Simulation summary

According to r2SCAN+rVV10 on rescaled r2SCAN geometries, the bound B–vacancy pair, with the vacancy on the Ti site, in Ti2N (space group P42/mnm, #136) (B–N coordination number 1, E_f(V_Ti) included, reference states: rhombohedral α-B and elemental Ti) (remark: not checked against measurements) has an E_sol (no ZPE) of 4.26 eV.